DFT results

We ran GGA-PBEsol on P at the Σ9 (114)[1-10] symmetric tilt grain boundary in fcc Cu (0.92 solute atoms per nm²) (remark: the same calculation in r2SCAN missed its lab check; a lower structure may exist) and found that its segregation energy from its most stable site in bulk Cu (negative if bound) (most stable site) is -0.37 eV.